Zn2AsBr (I-42d, #122) | vdW-DF-C09 | effective mass of electrons 0.11 mₑ
SrPdF6 (R-3) | N12 (remark: doubtful) | effective mass of electrons 3.25 mₑ
MgGePAs (I212121, #24) | TASK | effective mass of electrons 0.45 mₑ
HfGeO4 (Pmmm) | GGA-PBEsol | effective mass of electrons 0.27 mₑ
HgZn5S4Te2 (Cm, #8) | r²SCAN | effective mass of electrons 0.15 mₑ
K4Br2IClF4 (Amm2, #38) | GGA-PBEsol | effective mass of electrons 1.01 mₑ
Hf3SeS5 (R3, #146) | rVV10 | effective mass of electrons 0.60 mₑ
CsHBrI (Pm, #6) | MVS (remark: doubtful) | effective mass of electrons 0.53 mₑ
SrPdH4 (Immm, #71) | GGA-PBEsol (remark: doubtful) | effective mass of electrons 0.44 mₑ
ordered Cd0.2Zn0.8S (R3m, #160) | r²SCAN | effective mass of electrons 0.19 mₑ
Mg4GaNbO8 (F-43m) | r²SCAN (remark: doubtful) | effective mass of electrons 2.98 mₑ
Zr2Co2BiSb (P-4m2, #115), (1,1) superlattice | GGA-PBEsol (remark: doubtful) | effective mass of electrons 1.61 mₑ
ordered Cd0.25Zn0.75S0.25Te0.75 (R3m, #160) | r²SCAN | effective mass of electrons 0.13 mₑ
LiNbF6 (Fm-3m) | LDA (remark: doubtful) | effective mass of electrons 4.41 mₑ
B2NP (P-4m2) | LDA | effective mass of electrons 0.33 mₑ
ordered Ge0.2Si0.8C (I-4m2, #119) | GFN1-xTB (tight binding) | effective mass of electrons 0.42 mₑ
BaScAgS2Te (Cmcm) | r²SCAN | effective mass of electrons 0.96 mₑ
CsBaCl3 (P4/mbm, #127) | BEEF-vdW | effective mass of electrons 0.47 mₑ
SrMoSe4 (I41/a, #88) | GGA-PBEsol (remark: doubtful: the gap is so narrow that the bands may be inverted) | effective mass of electrons 0.75 mₑ
MgCu2SiS2Se2 (Fmm2, #42) | GGA-PBEsol | effective mass of electrons 0.18 mₑ
B1 TlCl | WC | effective mass of electrons 0.32 mₑ [experiment: TlCl (Pm-3m): electron mass 0.56 m_e (polaron mass, cyclotron resonance)]
YGaO2S (P4mm, #99) | HSE06 | effective mass of electrons 0.27 mₑ
Cd3Hg2ZnS6 (P3m1) | r²SCAN | effective mass of electrons 0.11 mₑ
HfZrSnS6 (R3, #146) | HSE06+D3(BJ) | effective mass of electrons 0.53 mₑ
ordered Hg0.4Zn0.6S (R3m, #160) | mBJ | effective mass of electrons 0.22 mₑ
KGeP (P3m1, #156) | vdW-DF3-opt1 (remark: doubtful) | effective mass of electrons 0.27 mₑ
Al3AsSb2 (P3m1, #156) | GGA-PBEsol | effective mass of electrons 0.10 mₑ
Zn3AsClI2 (Pm, #6) | GLLB-SC | effective mass of electrons 0.21 mₑ
CaMg2Al2N4 (Cm, #8) | GGA-PBEsol | effective mass of electrons 0.29 mₑ
HgZn2SSe2 (Cm) | r²SCAN | effective mass of electrons 0.10 mₑ
SnHfO3 (R-3c, #167) | LDA | effective mass of electrons 0.41 mₑ
Sr2MgSb2 (Cmc21, #36) | r2SCAN+rVV10 | effective mass of electrons 0.30 mₑ